First-principles data

r²SCAN+rVV10 gives the reaction MoCl5 → MoCl4* + Cl* on bare amorphous HfO2 (1.19 nm² cell) (remark: not checked against measurements; one patch of a glass that a learned potential made) a reaction energy (from the separated reactants to the adsorbed products, with the surface annealed) of -3.83 eV.

r²SCAN+rVV10 gives PH3 adsorbed on a free monolayer of MoS2 (coverage 0.72 per nm², intact) (remark: not checked against measurements) an adsorption energy (negative if bound) of -0.18 eV.

r²SCAN-D4//PBE0-D3(BJ) predicts that the gas-phase reaction Zr(NMe2)3(NEt2) → Zr(NHEt)(NMe2)3 + C2H4 (remark: not checked against measurements) has a reaction enthalpy at 298 K of 87.5 kJ/mol.

rev-vdW-DF2 predicts that the reaction BHN(C(CH3)(NCH(CH3)2))(CH(CH3)2)* → iPr-amd* + BH* on Cu(111) (iPr-amd: N,N'-diisopropylacetamidinate) (remark: this method missed its lab check) has an activation barrier from the adsorbed reactant of 1.35 eV.

r²SCAN predicts that a Ga atom (with a share of the trapped electrons; neighbours O at 1.87, 1.89 and 1.96 Å; nearest metal In at 2.63 Å; 1.69 Å from the defect) at an O vacancy (charge 0; the missing O was bonded to 2 In and 1 Ga; nearest metals Ga at 1.7 Å, In at 1.9 Å, In at 2.7 Å, In at 3.5 Å and In at 3.6 Å) in amorphous InGaZnO4 (remark: not checked against measurements; a learned potential made the glass; with the core hole its sign may differ) has an initial-state Ga 1s binding-energy shift (relative to its element's mean in the defect-free film) of -0.03 eV and an initial-state Ga 1s binding-energy shift (relative to the same atom without the defect) of 0.15 eV.

CCSD(T)//ωB97X-D3(BJ) predicts that the SiH2 + Cl⁺ + 2e⁻ channel in the electron ionization of gas-phase SiH2Cl (remark: not checked against measurements) has a thermochemical threshold energy at 0 K of 16.53 eV.

rev-vdW-DF2 predicts that the reaction IrCp(CO)* → Ir(CO)* + (Cp)* on Ir(211) (remark: this method puts whole depositions too far uphill) has a reaction energy (each species adsorbed separately) of -0.41 eV.

r²SCAN+rVV10 gives a (111) SrTiO3/BaTiO3 perovskite SL (alternating 1 and 1 cation planes, zero stress) (remark: not checked against measurements) an energy relative to 0.5 perovskite SrTiO3 + 0.5 perovskite BaTiO3 of 47.8 meV per formula unit.

transition-state theory on rev-vdW-DF2//r²SCAN+rVV10 gives the reaction O-H* + AlEt3 → O-AlEt2* + C2H6 (AlEt3 = triethylaluminium) at a full inhibitor layer of (dimethylamino)trimethylsilane (bound by SiMe3(NMe2) + H* → SiC3H9* + C2H7N; 0.7 per nm²) on methylated amorphous SiO2 (a model of SiOCH), with 2.8 Si-CH3 and 1.4 OH per nm² (1.45 nm² cell, gas at 10 Pa) (remark: not checked against measurements; one patch of a glass that a learned potential made; the slab may have a lower form; with estimated vibrations) a Arrhenius activation energy of the reaction from the adsorbed state (250 °C) of 1.22 eV, a log10 of the rate constant of the reaction from the adsorbed state in s⁻¹ (250 °C) of 1.3, a log10 of the reverse rate constant in s⁻¹ (250 °C) of -8.0, a Arrhenius activation energy of desorption of the gaseous product (250 °C) of 0.20 eV, a log10 of the rate constant of desorption of the gaseous product in s⁻¹ (250 °C) of 12.9 and a log10 of the reaction probability per collision (250 °C) of -12.3.

PBEsol with a finer k-mesh on r²SCAN+rVV10 geometries predicts that an MFM capacitor at V = 0 (film: Pca21 Hf0.5Zr0.5O2 (111), both electrodes: Ru (0001)) (6 cation planes thick, ordered alloy, hcp Ru strained to fit the film, abrupt single-domain model, polarization counted from cubic fluorite, polarized from bottom to top, with one added H atom just above cation plane 4 from the bottom (by its place in the cubic fluorite), one per 45 Å², neutral cell) (remark: not checked against measurements) has a formation energy of the added H (relative to H2 at 0 K, uncorrected) of 0.58 eV.

HSE06 ΔSCF predicts that an O atom (bonded to 4 Zr at 2.02 to 2.82 Å; 5.7 Å into the amorphous ZrO2 from the interface) in a stack of amorphous ZrO2 on amorphous Al2O3 (remark: atoms' shifts narrowly missed their lab check; one small model of the interface) has a core-level O 1s binding-energy shift (relative to the mean line inside the amorphous ZrO2) of -0.25 eV.

B3LYP-D4/C-PCM gives the aqueous cleavage of the Ge-Si bond of GeH(SiH3)F-SiH3 (a cluster model of SiGe) by HF (3 further explicit waters, etchant at 1 mol/L, associative path) (remark: this method missed its lab check; ωB97M-V's barriers for Ge and SiGe are far above those from measured etch rates) a Gibbs energy rise at 25 °C (between the two points that set ωB97M-V's barrier) of 167.8 kJ/mol.

r²SCAN with a full core hole predicts that an O atom (neighbours In at 2.05 Å (which has 5 O), In at 2.09 Å (5 O), In at 2.17 Å (5 O); 2.78 Å from the defect) at an O vacancy (charge +2; the missing O was bonded to 4 In; nearest metals In at 2.1 Å, In at 2.2 Å, In at 2.9 Å, In at 3.0 Å and In at 3.9 Å) in amorphous In2O3 (a-In2O3) (remark: such values missed their lab check; a learned potential made the glass) has a shift of the onset of the O K-edge absorption (relative to the same atom without the defect) of -0.09 eV and a shift of the centroid of the O K-edge absorption (relative to the same atom without the defect) of 0.09 eV.

ωB97M-V/SMD//B3LYP-D4 predicts that aqueous-phase Si–H hydrolysis by H2O in the SiH2(SiH3)-H cluster model of Si (model with 3 extra explicit waters, reacting directly in pure water without forming an adduct) (remark: this method missed its lab check; the change with temperature is unreliable) has a Gibbs energy barrier at 80 °C (largest rise from the reactants or any minimum reached first) of 138.8 kJ/mol, a log10 of the Eyring rate per bond in s⁻¹ (80 °C, in pure water) of -7.7, a Gibbs energy barrier at 160 °C (largest rise from the reactants or any minimum reached first) of 152.4 kJ/mol and a log10 of the Eyring rate per bond in s⁻¹ (160 °C, in pure water) of -5.4.

HSE06 on r²SCAN geometries predicts that an O atom (bonded to 1 In and 2 Ga; 3.88 Å from the defect) at an O vacancy (charge 0; the missing O was bonded to 3 Ga; nearest metals Ga at 1.4 Å, Ga at 1.7 Å, Ga at 2.1 Å, Ga at 3.5 Å and Ga at 3.5 Å) in amorphous In-Ga-Zn oxide (In:Ga:Zn = 1:3:2) (remark: such values missed their lab check; a learned potential made the glass) has a quadrupole coupling C_Q of ¹⁷O of 3.45 MHz.

transition-state theory on r²SCAN+rVV10 predicts that the reaction Si-N + H2 → Si-H + H-N of one molecule with one Si-N bond in amorphous SiOCN with 11% H (modelled as Si40O40N18C10H14) (at one 1.75 Å bond picked for a low product, with the attacked Si bonded to 2 O and 2 N, and the leaving N to 3 Si at angles of 125° and 126° to the bond) (remark: not checked against measurements; the glass is a bond-switching model; no tunnelling or back reaction) has a log10 of the prefactor in s⁻¹ (including the zero-point term, 25 °C) of 9.2, a log10 of the rate constant in s⁻¹ (once the molecule is beside the bond, 400 °C) of -8.8, a log10 of the rate per bond in s⁻¹ (in equilibrium with the gas at 1 bar, 400 °C) of -11.0, a log10 of the prefactor in s⁻¹ (including the zero-point term, 400 °C) of 9.2, a log10 of the rate constant in s⁻¹ (once the molecule is beside the bond, 900 °C) of -1.3 and a log10 of the rate per bond in s⁻¹ (in equilibrium with the gas at 1 bar, 900 °C) of -3.5.